Simulation summary

PET-OMat-S (machine-learned potential) gives the point defect Pb<sub>Si</sub> in Heusler Co<sub>2</sub>FeSi (1/8 substitution) a substitution energy of 3.4 eV.
SevenNet-l3i5 (machine-learned potential) predicts that As substituting for Fe in FeSi (Pm-3m) (1 in 16) has a substitution energy of 4.3 eV.
r2SCAN+D3(BJ) gives the point defect Te<sub>S</sub> (site 1 of 4) in 6R-S<sub>2</sub>Ta (R3m) (1/16 substitution) (remark: doubtful: the cells may differ in a second way, such as a distortion that only some of them made, so their differences needn't come from the stated change) a substitution energy of 1.4 eV.
MACE-MPA-0 (machine-learned potential) gives the point defect Ti<sub>Ta</sub> in CuNiRuTa (Pmmm) (1/8 substitution) a substitution energy of -0.5 eV.
DFT-LDA gives Se substituting for N in Ti2AlN (P63/mmc) (1 in 8) (remark: doubtful: it includes the strain energy of another functional's geometry) a substitution energy of 5.4 eV.
HSE06 hybrid DFT gives the point defect Sb<sub>Ge</sub> (4-fold site) in AuBa<sub>2</sub>Ge<sub>3</sub>In<sub>4</sub> (C222) (1/9 substitution) a substitution energy of -0.2 eV.
r2SCAN+rVV10 predicts that the point defect C<sub>P</sub> (site 1 of 2) in ordered AlP<sub>0.5</sub>As<sub>0.5</sub> (R3) (1/8 substitution) has a substitution energy of 2.5 eV.
SevenNet-l3i5+D3(BJ) (machine-learned potential) predicts that the point defect N<sub>O</sub> (5-fold site) in BaMgNa<sub>2</sub>O<sub>8</sub>P<sub>2</sub> (P-3) (1/24 substitution) has a substitution energy of 5.2 eV.
DFT (PBEsol) predicts that the point defect C<sub>B</sub> in B<sub>2</sub>FeW<sub>2</sub> (P4/mbm) (1/12 substitution) has a substitution energy of 2.0 eV.
SCAN+rVV10 predicts that the point defect Pb<sub>Al</sub> (site 2 of 3) in Al<sub>3</sub>B<sub>2</sub>P<sub>5</sub> (R3m) (1/9 substitution) (remark: doubtful: it includes the strain energy of another functional's geometry) has a substitution energy of 3.5 eV.
PET-OMat-S (machine-learned potential) gives the point defect I<sub>Te</sub> in 2H-Te<sub>2</sub>W (1/16 substitution) (remark: doubtful: it includes the strain energy of another functional's geometry) a substitution energy of 0.9 eV.
HSE06 hybrid DFT gives the point defect Al<sub>Si</sub> in Co<sub>3</sub>Si<sub>2</sub> (P-3m1) (1/12 substitution) a substitution energy of 1.0 eV.
MACE-MPA-0 (machine-learned potential) predicts that Ag substituting for Ir in Mg2IrAl3 (R-3m) (1 in 8) has a substitution energy of 2.2 eV.
PET-OMat-S (machine-learned potential) gives the point defect Eu<sub>K</sub> in Cl<sub>2</sub>KTl (R3m) (1/7 substitution) a substitution energy of -0.5 eV.
r2SCAN+rVV10 predicts that Ta substituting for V in alpha-V2O5 (Pmmn) (1 in 8) (remark: doubtful: it includes the strain energy of another functional's geometry) has a substitution energy of -1.6 eV.
r2SCAN+rVV10 gives the point defect In<sub>Zn</sub> (site 4 of 4) in Mg<sub>4</sub>S<sub>5</sub>Se<sub>3</sub>Zn<sub>4</sub> (P3m1) (1/12 substitution) (remark: doubtful: it includes the strain energy of another functional's geometry) a substitution energy of 1.8 eV.
HSE06 hybrid DFT gives the point defect Ag<sub>Y</sub> in scheelite-type O<sub>4</sub>VY (1/4 substitution) a substitution energy of 12.8 eV.
HSE06 hybrid DFT gives the point defect Pb<sub>In</sub> (site 2 of 2) in In<sub>2</sub>Ni<sub>6</sub>SbSn (P2) (1/6 substitution) a substitution energy of 0.3 eV.
SevenNet-0 (machine-learned potential) predicts that the point defect Re<sub>Mo</sub> in CrMo<sub>2</sub> (P-3m1) (1/18 substitution) has a substitution energy of -0.4 eV.
DFT-LDA predicts that the point defect Sr<sub>La</sub> in rhombohedral GaLaO<sub>3</sub> (R-3c) (1/8 substitution) (remark: doubtful: it includes the strain energy of another functional's geometry) has a substitution energy of 3.5 eV.
OFR2 predicts that the point defect Cu<sub>Au</sub> in AuCo<sub>2</sub>S<sub>4</sub> (I4<sub>1</sub>/amd) (1/4 substitution) (remark: doubtful: it includes the strain energy of another functional's geometry) has a substitution energy of -0.8 eV.
HSE06 hybrid DFT predicts that the point defect Cr<sub>V</sub> (14-fold site) in V<sub>8</sub>W (I4/mmm) (1/24 substitution) has a substitution energy of 0.9 eV.
MACE-MPA-0 (machine-learned potential) predicts that the point defect Ge<sub>In</sub> (next to 4 Sb) in AsIn<sub>5</sub>P<sub>2</sub>Sb<sub>2</sub> (F222) (1/15 substitution) has a substitution energy of 0.8 eV.
DFT (PBEsol) gives the point defect In<sub>Bi</sub> in AuBi<sub>2</sub>Y (P4/mmm) (1/16 substitution) a substitution energy of -0.1 eV.
HSE06 hybrid DFT predicts that the point defect Cd<sub>Ta</sub> in SiTa<sub>2</sub> (I4/mcm) (1/16 substitution) has a substitution energy of 2.7 eV.
PET-OMat-S+D3(BJ) (machine-learned potential) predicts that S substituting for Se in HgAl2SeTe3 (P1) (1 in 5) has a substitution energy of -0.4 eV.
r2SCAN meta-GGA gives the point defect O<sub>N</sub> (site 3 of 3) in C<sub>2</sub>N<sub>3</sub>Ti<sub>4</sub>V (R3m) (1/12 substitution) a substitution energy of -2.1 eV.
MACE-MPA-0 (machine-learned potential) predicts that the point defect Sn<sub>In</sub> in GaInS<sub>3</sub> (P6<sub>1</sub>) (1/6 substitution) has a substitution energy of 0.8 eV.
rMS-RPBEl predicts that Zr substituting for Ti in Ti6Pt7Al16 (Fm-3m) (1 in 6) (remark: doubtful: it includes the strain energy of another functional's geometry) has a substitution energy of -0.5 eV.
SevenNet-0 (machine-learned potential) gives Re substituting for Ag in chalcopyrite AgAlS2 (I-42d) (1 in 8) a substitution energy of 2.8 eV.
TM gives Fe substituting for S in GaS (R-3m) (1 in 26) (remark: doubtful: it includes the strain energy of another functional's geometry) a substitution energy of 4.6 eV.
HSE06 hybrid DFT predicts that Hg substituting for In in ScInMnSe3 (Cmcm) (1 in 6) (remark: not the ground state; doubtful: it includes the strain energy of another functional's geometry) has a substitution energy of 0.5 eV.